DFT results

compound	symmetry	case	functional	result
MgSe<sub>2</sub>Zn	R3m, rhombohedral	ε<sub>biax</sub> = +2.4% in the (10-10) plane	r²SCAN	m<sub>h</sub>* (harmonic average over directions) 0.409 m0; energy relative to the unstrained structure 8.189 meV atom⁻¹; average in-plane stress (tensile positive) 2.201 GPa
C<sub>2</sub>SiTi	R3m, rhombohedral	-	r²SCAN	m<sub>h</sub>* (harmonic average over directions) 0.749 m0